First-principles data

rhombohedral BiY3O6 (space group R-3), Co interstitial
functional: r²SCAN, against HSE06's band edges
donor depth below E_c: 2.23 eV
acceptor charge transition level referenced to the VBM: 2.17 eV
distance of the deepest charge transition level from the closer band edge: 1.67 eV

(22-1)-oriented monoclinic InCu2Te3 surface (space group Cc)
functional: r²SCAN+rVV10
surface energy per unit area: 0.55 J m-2

orthorhombic Te2SeO7 (space group Pmn2_1), orbitals: O Se Te
functional: r²SCAN+D3
theoretical band gap E_g of an isolated single layer: 3.73 eV

Ba3Cd9In2 (space group Immm)
functional: r²SCAN
theoretical energy band gap: 0.00 eV

monoclinic SrGeP2O8 (space group C2/m)
functional: HSE
theoretical direct band gap: 6.69 eV

orthorhombic ordered TlSe0.5S0.5 (space group Fmmm)
functional: an optimally tuned hybrid (PBE-based)
tuned short-range Fock exchange fraction α: 22.1 %
spatial spread of the Wannier orbital on which the hybrid functional is tuned: 3.46 Å²

Ca18ScGa17Se18S27 (space group P3m1)
functional: vdW-DF-cx
magnetic moment per atom: 0.00 μB/atom

Zn2SnSiP4 (space group I-4), (102) surface
functional: r²SCAN
surface energy per unit area: 0.92 J m-2

Hf4FeBi2 (space group I4/mcm)
functional: r²SCAN
D_calc: 12.48 g/cm³
E_hull (compound itself excluded from the hull): -53 meV atom⁻¹
cohesive energy per atom: 5.23 eV/atom
density of states at the Fermi level: 0.58 per eV per atom

rhombohedral NbHfC2 (space group R-3m)
functional: r²SCAN
D_calc: 10.39 g/cm³
E_hull (compound itself excluded from the hull): -5 meV atom⁻¹
density of states at the Fermi level: 0.31 per eV per atom

hexagonal W17CrSe36 (space group P-6m2)
functional: HSE06+D3
atomic volume: 19.1 Å³/atom

cubic MoZr7N8 (space group Fm-3m)
functional: r²SCAN+rVV10
incompressibility: 274 GPa